Computed values

HSE06 run on O vacancy near the SiO2/Si(001) interface (model 3), 4.2 Å from interface 1 in a-SiO2, coordinated by 2 Si (remark: one site in one model; one charge is only metastable; this method missed its lab check) finished: (+2/0) charge transition level above the a-SiO2 VBM = 1.99 eV, (+2/0) charge transition level below the CBM of amorphous SiO2 = 5.48 eV, defect level (+1/0) above EV of silicon = -2.77 eV, Ec − E(+1/0), Si = 3.90 eV, (+1/0) charge transition level above the a-SiO2 VBM = 0.92 eV, (+1/0) charge transition level below the CBM of amorphous SiO2 = 6.55 eV
HSE06 run on oxygen interstitial close to the amorphous ZrO2/amorphous SiO2 interface, 0.8 Å from interface 1 in a-ZrO2, bonded to 2 O for q = +2 and to 3 Zr for q = -2 (remark: one site in one model; the defect moves or rebonds away from this site; not converged with the cell's size; its depth differs with its charge; this method missed its lab check) finished: (0/-2) charge transition level above the a-SiO2 VBM = 2.41 eV, (0/-2) charge transition level below the CBM of amorphous SiO2 = 5.06 eV
HSE06 run on oxygen vacancy near the SiO2/Ge(001) interface, 0.4 Å from interface 2 into the Ge, bonded to 2 Ge atoms (remark: one site in one model; one charge is only metastable; this method missed its lab check) finished: (0/-2) charge transition level above the a-SiO2 VBM = 4.91 eV, (0/-2) charge transition level below the CBM of amorphous SiO2 = 2.56 eV